Crystal & Space group & Case & Theory & Remark & Result \\
\hline
Sc$_2$SbTe & P6$_3$/mmc & (11$\bar{2}$0)-oriented surface, d$_{slab}$ = 8.2 Å & r2SCAN & - & DOS near E$_F$ (about ±0.2 eV) 0.694 states/eV per atom \\
AgCu & P4/nmm & (001)-oriented surface, d$_{slab}$ = 14.0 Å & HISS & - & DOS near E$_F$ (about ±0.2 eV) 0.223 states/eV per atom \\
InAu$_3$Sn$_3$ & R$\bar{3}$ & (0001)-oriented surface, d$_{slab}$ = 11.9 Å & LDA & - & DOS near E$_F$ (about ±0.2 eV) 0.435 states/eV per atom \\
Sc$_6$N$_5$ & C2/m & (110)-oriented surface, d$_{slab}$ = 4.5 Å & PBEsol & - & DOS near E$_F$ (about ±0.2 eV) 0.824 states/eV per atom \\
TiTa2Nb2 & C2/m & (100) surface, 6.7 Å film & HISS & - & DOS near E$_F$ (about ±0.2 eV) 0.952 states/eV per atom \\
TaNbIn & I4mm & (100)-oriented surface, d$_{slab}$ = 8.7 Å & PBEsol & - & DOS near E$_F$ (about ±0.2 eV) 1.135 states/eV per atom \\
Sr2NiCu & P63/mmc & (10-10) surface, 7.2 Å film & r2SCAN & doubtful & DOS near E$_F$ (about ±0.2 eV) 0.749 states/eV per atom \\
Fe$_4$CoAl$_2$ & R$\bar{3}$m & (0001)-oriented surface, d$_{slab}$ = 5.8 Å & r2SCAN & - & DOS near E$_F$ (about ±0.2 eV) 0.825 states/eV per atom; spin polarization around the Fermi energy -54.98 %; maximum local spin moment 2.906 μ_B \\
Rh$_6$Al$_2$B & Fm$\bar{3}$m & (111)-oriented surface, d$_{slab}$ = 13.5 Å & optB88-vdW & - & DOS near E$_F$ (about ±0.2 eV) 0.742 states/eV per atom \\
CaPd$_2$SiP & I4mm & - & HSE06 & - & DOS near E$_F$ (about ±0.2 eV) 0.318 states/eV per atom \\
Ba$_2$Cu$_3$Se$_2$O$_2$ & I4/mmm & (100)-oriented surface, d$_{slab}$ = 6.0 Å & r2SCAN & doubtful & DOS near E$_F$ (about ±0.2 eV) 0.233 states/eV per atom \\
Nb$_5$WMo$_4$ & P4/mmm & (101)-oriented surface, d$_{slab}$ = 12.5 Å & r2SCAN & doubtful & DOS near E$_F$ (about ±0.2 eV) 0.856 states/eV per atom \\
LaAg$_2$Zn & R$\bar{3}$m & (10$\bar{1}$0)-oriented surface, d$_{slab}$ = 7.9 Å & HSE06 & - & DOS near E$_F$ (about ±0.2 eV) 0.603 states/eV per atom \\
Pt$_2$Au & I4/mmm & (110)-oriented surface, d$_{slab}$ = 7.9 Å & PBEsol & - & DOS near E$_F$ (about ±0.2 eV) 1.295 states/eV per atom \\
ScSnO$_2$ & R$\bar{3}$m & (11$\bar{2}$0)-oriented surface, d$_{slab}$ = 9.6 Å & HSE06 & - & DOS near E$_F$ (about ±0.2 eV) 0.083 states/eV per atom \\
FeGeO$_3$ clinopyroxene & C2/c & (001)-oriented surface, d$_{slab}$ = 7.5 Å & r²SCAN+rVV10 & doubtful: the run may have ended in a false, metastable or unconverged electronic or spin state & DOS near E$_F$ (about ±0.2 eV) 0.213 states/eV per atom; spin polarization around the Fermi energy -90.31 % \\
IrAl$_3$ & Cmcm & (001)-oriented surface, d$_{slab}$ = 4.2 Å & MS-B86bl & - & DOS near E$_F$ (about ±0.2 eV) 0.609 states/eV per atom \\
MgZrRuRh & F$\bar{4}$3m & (110)-oriented surface, d$_{slab}$ = 6.7 Å & PBEsol & - & DOS near E$_F$ (about ±0.2 eV) 0.763 states/eV per atom \\
Y$_2$Au$_2$Bi & P4/mbm & (100)-oriented surface, d$_{slab}$ = 11.8 Å & PBEsol & doubtful & DOS near E$_F$ (about ±0.2 eV) 0.683 states/eV per atom \\
Mg$_5$Pd & P4/mmm & (110)-oriented surface, d$_{slab}$ = 9.1 Å & SG4 & doubtful & DOS near E$_F$ (about ±0.2 eV) 0.398 states/eV per atom \\
Pd8Al & I4/mmm & - & vdW-DF & - & DOS near E$_F$ (about ±0.2 eV) 1.062 states/eV per atom \\
Mg$_2$ZrIr$_3$ & Cmmm & (010)-oriented surface, d$_{slab}$ = 20.1 Å & r²SCAN+SOC & - & DOS near E$_F$ (about ±0.2 eV) 0.415 states/eV per atom \\
NpAs$_2$ & P4/nmm & (100)-oriented surface, d$_{slab}$ = 9.8 Å & PBEsol & - & DOS near E$_F$ (about ±0.2 eV) 2.353 states/eV per atom; spin polarization around the Fermi energy 82.74 %; maximum local spin moment 3.198 μ_B \\
LaSc$_2$Al$_3$ & P4/mmm & (110)-oriented surface, d$_{slab}$ = 9.8 Å & HSE12s+SOC & - & DOS near E$_F$ (about ±0.2 eV) 0.359 states/eV per atom \\